Q: What does r²SCAN+rVV10 give for an In monomer on Al(100)?
A: The distance to the nearest Al atom (at the easiest hop's saddle) is 2.89 Å, the height above the clean surface's outermost atom (at the easiest hop's saddle) is 2.42 Å and the magnitude of its Hirshfeld spin moment (at the easiest hop's saddle) is 0.00 μB.